Computed values

Ru substituting for Ni at the (111) twin boundary in MnP-type NiSi, most stable site, one solute atom per 1.14 nm²
functional: DFT-r2SCAN
distance between the ruthenium solute and its closest silicon neighbor: 2.40 angstrom
distance between the ruthenium solute and its closest nickel neighbor: 2.77 angstrom
Ru solute charge from Bader analysis: -0.73 e
volume of the Voronoi polyhedron around the Ru solute: 13.4 Å³